Computed values

* Y5Ag(1 1 0) slab in P4/mmm, 5.0 Å film: MS-PBEl calculated VBM–CBM gap 0.00 eV
* ZrNiCu4 in F-43m, vanadium-for-Zr substitution, 25% V: LDA DOS within ~0.4 eV of EF 0.558 states/eV per atom
* TaMn2B4 in Immm, point defect P_B (3-fold site), 1 in 20: GGA-PBEsol (remark: doubtful: the average over energy may be far from the value at the Fermi level itself, and can even change the other way) spin polarisation near the Fermi level -19.51 %
* CsKS2 in P-62m: GGA-PBEsol (remark: doubtful) hole eff. mass (directional harmonic avg.) 2.457 m_0
* Mg4Rh8AlSi3 in Pm-3m: MACE-MPA-0 (machine-learned potential) bulk modulus B0 178 GPa
* TiPtAu in I4mm, point defect V_Pt⁰, 27-atom cell, from the pure elements: HSE06 (remark: doubtful: it includes the strain energy of another functional's geometry) formation energy 2.34 eV
* Mg3La4Sc, thin (110)-oriented layer, about 11 Å thick, with Y for the outermost La: SOGGA DOS within ~0.2 eV of EF 1.448 states/eV per atom
* Nb14WFe in P4/mmm, point defect Fe_Nb⁰ (site 2 of 5), 32-atom cell: r2SCAN+rVV10 DOS within ~0.4 eV of EF 1.001 states/eV per atom